B-Ta2O5 (space group C2/c), at 600 K
functional: r²SCAN
cubic forces at classical thermal displacements percent of harmonic: 20
four phonon percent of heat carrying phonons scattering: 10
tunnelling percent of conductivity: 15

monoclinic IrP₂ (iridium diphosphide) (space group P2₁/c), holes
functional: HSE06 with spin–orbit coupling
Seebeck coefficient at 900 K (doping 1e+18 per cm³): 672 μV/K
Seebeck coefficient at 900 K (doping 1e+19 per cm³): 480 μV/K
Seebeck coefficient at 900 K (doping 1e+20 per cm³): 291 μV/K
Seebeck coefficient at 900 K (doping 1e+21 per cm³): 130 μV/K

soddyite (U₂SiO₈·2H₂O), electrons
functional: r2SCAN with spin–orbit coupling
remark: The electrons are so heavy that they may hop rather than move in bands, which the calculation assumes
Seebeck coefficient at 900 K (doping 1e+18 per cm³): -858 μV/K
Seebeck coefficient at 900 K (doping 1e+19 per cm³): -660 μV/K
Seebeck coefficient at 900 K (doping 1e+20 per cm³): -461 μV/K
Seebeck coefficient at 900 K (doping 1e+21 per cm³): -261 μV/K

tetragonal Tc₅Si₃ (space group I4/mcm)
functional: r²SCAN
remark: without LO-TO splitting
highest zone-center phonon frequency: 535 cm⁻¹